Computed values

At the r²SCAN level, a nearest-neighbor Cl_S–O_S pair in 2H-tungsten disulfide (#194) shows a pair binding energy for (Cl_S–O_S)⁺¹ from Cl_S⁺¹ + O_S⁰ (isolated defects minus complex) of 0.08 eV and a pair binding energy for (Cl_S–O_S)⁰ from Cl_S⁰ + O_S⁰ (isolated defects minus complex) of 0.13 eV.